compound & symmetry & theory & elastic stiffness coefficient c$_{44}$ [GPa] & Poisson's ratio ν$_{H}$ in the Hill approximation & polycrystalline longitudinal elastic wave velocity v$_{l}$ [km/s] & isotropic aggregate V$_{S}$ [km/s] & θ$_{D}$ from the mean sound velocity [K] \\
\hline
trigonal Cd3SSeTe & P3m1 & Stillinger-Weber (force field) & 26.47 & 0.268 & 3.947 & 2.223 & 240.7 \\
Mo$_{2}$Cu & P$\bar{3}$m1, no. 164 & EAM (force field) & 37.33 & 0.356 & 4.317 & 2.040 & 271.0 \\